Simulation summary

crystal; system; functional; remark; result
otherwise H-terminated 4H-SiC(0001) with bilayer steps; "reaction BH3(g) → BH2* + H* (dissociative adsorption; BH2 goes to the C atom and H to the Si atom) at an atom of a step's edge and a top atom bonded to it (bare C and bare Si), 2.62 nm² supercell"; r2SCAN+rVV10; -; ZPE contribution to the overall reaction energy, from the separated reactants to the product 0.14 eV
silanol-terminated SiO₂(101) in the α-cristobalite structure, αOH = 4.9 OH/nm² (single silanols only); "reaction O-SiMe2(NMe2)* + OH → O-SiMe2(NMeCH2)* + H2O (hydrogen abstraction by a radical; following O-H* + SiMe2(NMe2)2 → O-SiMe2(NMe2)* + HNMe2; the grafted Si is bonded to one O of the surface), 1.63 nm² supercell"; r2SCAN+rVV10; -; zero-point vibrational contribution to the energy of reaction, from isolated reactants to isolated products -0.03 eV
Si(001)-(2×1):H surface, apart from the reacting sites; reaction Cl* + H* → HCl(g) (recombinative desorption) at the two atoms of one dimer (Si-Cl and Si-H), 2.36 nm² supercell; r2SCAN+rVV10; -; ΔZPE of reaction (to separated products) -0.08 eV
clean (111) surface of Rh; reaction SiH4 → SiH3* + H* (dissociative adsorption), 0.99 nm² supercell; r2SCAN+rVV10; "other bonds change too; r2SCAN+rVV10's magnetism here may be an artefact"; ZPE contribution to the overall reaction energy, from the separated reactants to the product -0.10 eV
ZrO₂ in non-crystalline form; reaction Zr-O + H2O → Zr-OH + H-O of one molecule with one Zr-O bond, one representative bond, d(Zr–O) = 2.02 Å, forming ∠Zr–O–Zr = 107° and 145°, attacked Zr bound to 7 O, leaving O to 3 Zr; r2SCAN+rVV10; "a learned potential made the glass; other bonds change too; the attacked bond doesn't fully break"; ZPE-corrected minus uncorrected reaction energy (both measured from the free gas and the empty glass) 0.13 eV
clean GaN (10-10); "reaction Zn(C2H5)2(g) → ZnC2H5* + C2H5* (dissociative adsorption; ZnC2H5 goes to the N atom and C2H5 to the Ga atom) at two bonded surface atoms (bare Ga and bare N), 1.32 nm² supercell"; r2SCAN+rVV10; -; ZPE contribution to the overall reaction energy, from the separated reactants to the product 0.04 eV
rutile TiO₂(110) slab chlorinated to 2.6 terminal Cl and 2.6 bridging Cl per square nanometer; etch step *TiCl2 + *O + HF(g) + H2O(g) → *TiCl2-F + *O-H + H2O(g) (HF splitting its H-F bond over TiCl2 and O, with H2O as the proton's relay), initial bonds (Å) of one Ti at the site: O 1.83, O 1.84, O 1.96, O 2.01, Cl 2.47, Cl 2.50, cell area (nm²): 1.15; r2SCAN+rVV10; "includes the strain of a crowded layer; other bonds change too; sensitive to the slab's thickness; the product isn't quite the equation's"; difference in zero-point vibrational energy between the separated products and the separated reactants 0.14 eV
Si₀.₅Ge₀.₅(100)-(2×1):Cl (one Cl per dimer atom); etch step (*Ge)2(*GeCl)SiCl → the surface without it + SiCl2(g) (SiCl2 leaving, with its neighbour's Cl), at the Si that starts bonded to Cl at 2.04, Ge at 2.38, Ge at 2.39 and Ge at 2.46 Å, whose 2.39 Å bond breaks, whose 2.38 Å bond breaks, whose 2.46 Å bond breaks, 1.22 nm² cell; r2SCAN+rVV10; "for the first to leave a perfect terrace; one random arrangement of the alloy"; zero-point correction to the reaction energy (to the separated products) -0.10 eV
bare bixbyite In2O3(111); etch step HF(g) → F (on 2 In) + H (on 1 O) (HF splitting its H-F bond, starting over In and O), 1.78 nm² cell; r2SCAN+rVV10; -; ZPE(product) − ZPE(separated reactants) 0.09 eV
hydroxylated β-Ga2O3(010), with 5.8 terminal OH and 5.8 bridging OH per nm²; "reaction O-GaMe2* + O3 → O-GaMe(OOOMe)* (oxidant's insertion; following O-H* + GaMe3 → O-GaMe2* + CH4; the grafted Ga is bonded to one O and one OH of the surface), 1.37 nm² cell"; r2SCAN+rVV10; -; ZPE contribution to the overall reaction energy, from the separated reactants to the product 0.16 eV
HfO₂(001) (monoclinic phase, bare surface); etch step F2(g) → F (on 1 Hf and 1 O) + F (on 2 Hf) (F2 breaking its F-F bond), 1.06 nm² supercell; r2SCAN+rVV10; the surface is metastable, as it has a lower form; ZPE(product) − ZPE(separated reactants) 0.06 eV
monolayer MoS2, with one top S in 16 missing; etch step Br2(g) → Br (held as an anion, near the surface but with no covalent bond to it) + Br (on 3 Mo) (Br2 breaking its Br-Br bond), cell area 1.40 nm²; r2SCAN+rVV10; -; ZPE(product) − ZPE(separated reactants) 0.03 eV
α-AlF₃(01-12) with one extra AlF₃ formula unit; "ligand transfer F* + AlCl(CH3)2 → CH3* + AlFCl(CH3), which hands CH3 to the added Al atom (originally bonded to 5 F; already with 2 CH3 in place of as many F), 1.92 nm² supercell"; r2SCAN+rVV10; other bonds change too; difference in zero-point vibrational energy between the separated products and the separated reactants 0.00 eV
AlN(0001) surface with hydrogen adatoms; reaction H(g) + H* → H2(g) (abstraction by a radical) at a surface Al atom, θ_H = 0.75 ML, cell area 1.00 nm²; r2SCAN+rVV10; -; zero-point vibrational contribution to the energy of reaction, from isolated reactants to isolated products 0.07 eV
bare Ta(110); reaction RuCp2 → Ru(C5H5)* + C5H5* (dissociative adsorption), 1.23 nm² cell; r2SCAN+rVV10; -; ZPE contribution to the overall reaction energy, from the separated reactants to the product -0.14 eV
Cu(111) + 1.1 I nm⁻² (terrace); etch step *CuI + *I → CuI2(g) (the Cu is an adatom, and takes I from the terrace), 0.88 nm² supercell; r2SCAN+rVV10; the open-shell product is less sure; ΔZPE of reaction with the products at infinite separation -0.01 eV